## L10 PtHg, (201) facet
r2SCAN meta-GGA results
E_surf: 0.86 J m-2

## Rh₂GeS₅ [C2, no. 5]
r²SCAN+rVV10 results
volume: 19.3 Å³/atom

## MnO [P6₃/mmc, no. 194]
r²SCAN+U results
ρ: 5.36 g/cm^3
lab value: MnO (cubic, Fm-3m): density = 5.37 g/cm³ (298 K)

## NbGe3 [P-1]
r2SCAN meta-GGA results
E_f: -0.15 eV/atom